Calculated properties

Within r²SCAN, Os4ZnAl6Ge (P2) is found to have a net magnetization of 0.00 μB per atom.
Within r²SCAN, the (0001) surface of LiYO2 (R-3m) is found to have a surface formation energy of 0.60 J/m^2.
Within r²SCAN+rVV10, HfGe2MoTe3O2F16 (C2) is found to have a calculated density of 4.95 g cm⁻³, an energy relative to the most stable decomposition products of 35 meV per atom and a cohesive energy of 4.47 eV/atom.
FeNiGa6 (Pmn21) was studied in r²SCAN+rVV10, where its enthalpy of formation equals -0.15 eV/atom.
Ti11Ge4N18 (C2/m) was studied in r²SCAN, where its calculated density equals 5.01 g cm⁻³, its energy relative to the most stable decomposition products equals 90 meV per atom, its cohesive energy equals 5.93 eV/atom and its DOS at the Fermi level equals 0.18 per eV per atom.
Hf replacing Ga in Ga4As2O9 (Pbam) was studied in the study of a defect in HSE06 (with r²SCAN+rVV10's lattice and size correction), where its HSE06 hafnium donor ionization energy equals 1.09 eV, its acceptor transition level of the defect above the valence band maximum (HSE06) equals 3.81 eV and its HSE06-calculated depth ΔE of the deepest defect level from the closer of Ec and Ev equals 1.09 eV.
PaGe (Fm-3m) was studied in r²SCAN, where its calculated density equals 10.14 g cm⁻³, its energy relative to the most stable decomposition products equals 22 meV per atom, its cohesive energy equals 5.65 eV/atom and its DOS at the Fermi level equals 1.41 per eV per atom.
Within HSE, Zn18NiS18 (P3m1) is found to have a calculated band gap of 1.89 eV.
CuSiB6 (Cmce) was studied in HSE, where its net magnetization equals 0.00 μB per atom.
Within r²SCAN, Hf13Mo3N16 (R3m) is found to have a calculated band gap of 0.00 eV.
Cu2InAlTe4 (I-4) was studied in r²SCAN+rVV10, where its calculated density equals 5.70 g cm⁻³, its energy relative to the most stable decomposition products equals 3 meV per atom and its cohesive energy equals 3.45 eV/atom.
Within r²SCAN, zircon-type ScAsO4 (I41/amd) is found to have a modulus of elasticity in shear of 77 GPa and a Young's modulus of elasticity of 199 GPa.
Within r²SCAN+rVV10, GdIn17As6Se36 (P1) is found to have an enthalpy of formation of -0.56 eV/atom.
FER-type zeolite silica (Immm) was studied in r²SCAN+rVV10, where its enthalpy of formation equals -3.01 eV/atom. Measurements on SiO2 (α) find a formation enthalpy of -910.7 kJ/mol, or -3.146 eV/atom (single crystal, 298.15 K, calorimetry).
Within r²SCAN, the (213) surface of BeGeP2 (I-42d) (remark: may be polar) is found to have a surface formation energy of 1.29 J/m^2.
Within r²SCAN0, Al16Hf7PO39N (P1) is found to have an enthalpy of formation of -3.32 eV/atom.